- MgYSn2 in I-42m, neutral Sn vacancy (10-fold site), 32-atom cell, from the pure elements: LDA (remark: doubtful: it includes the strain energy of another functional's geometry) defect formation energy 2.5 eV
- CdPd3O4 in Pm-3n, No. 223, neutral interstitial Cd, 32 atoms per supercell, pure elements as reference: r²SCAN (remark: doubtful) defect formation energy 4.6 eV
- Al6PAsSb4 in P1, neutral Sb-on-As antisite, 48-atom cell, from the pure elements: r²SCAN defect formation energy 0.7 eV
- Y2Pt3AgGe4 in P-4m2, No. 115, neutral Y antisite on the Pt site (5-fold site), 30 atoms per supercell, pure elements as reference: rMS-RPBEl (remark: doubtful: it includes the strain energy of another functional's geometry) defect formation energy 3.4 eV
- ZrPd6Au2 in C2/m, No. 12, neutral vacancy on the Pd sublattice (next to 3 Au and 9 Pd), 36 atoms per supercell, pure elements as reference: PET-MAD-S 1.6 (machine-learned potential) defect formation energy 1.3 eV
- HfSeHBr, neutral Hf vacancy in a sheet, 36-atom cell, from the pure elements: r²SCAN defect formation energy 7.9 eV
- TiPt3Si6 in P3m1, neutral Pt interstitial, 30-atom cell, from the pure elements: HSE06 (remark: doubtful: it includes the strain energy of another functional's geometry) defect formation energy -0.7 eV
- MoPt2Si3 in Pmc21, No. 26, neutral Pt antisite on the Si site (next to 2 Mo, 4 Pt and 2 Si), 24 atoms per supercell, pure elements as reference: PBEsol defect formation energy 2.3 eV
- MgPd4Sb in C2/m, neutral Mg vacancy, 36-atom cell, from the pure elements: HSE06 (remark: doubtful: it includes the strain energy of another functional's geometry) defect formation energy 2.2 eV
- Pb4Se3Te in C2/m, No. 12, neutral vacancy on the Se sublattice (site 2 of 3), 32 atoms per supercell, pure elements as reference: HSE06 defect formation energy 2.4 eV
- InAlPAs in P-4m2, neutral As-on-P antisite, 32-atom cell, from the pure elements: LDA (remark: doubtful: it includes the strain energy of another functional's geometry) defect formation energy 0.1 eV
- InAlS3 in C2/m, No. 12, neutral interstitial Al, 30 atoms per supercell, pure elements as reference: mBEEF (remark: doubtful: it includes the strain energy of another functional's geometry) defect formation energy -1.0 eV
- Y3Sc2AlN6 in C2/m, No. 12, neutral vacancy on the Y sublattice (site 1 of 2), 36 atoms per supercell, pure elements as reference: r²SCAN defect formation energy 8.3 eV
- Sc3ZrO6 in P21/m, neutral O vacancy (site 4 of 6), 40-atom cell, from the pure elements: PBEsol defect formation energy 6.0 eV
- U4Re7Si6 in Im-3m, No. 229, neutral interstitial Si, 34 atoms per supercell, pure elements as reference: MACE-MPA-0 (machine-learned potential) defect formation energy 3.4 eV
- Pd8Si2S in P-1, neutral Si vacancy, 33-atom cell, from the pure elements: HSE06 (remark: doubtful: it includes the strain energy of another functional's geometry) defect formation energy 3.0 eV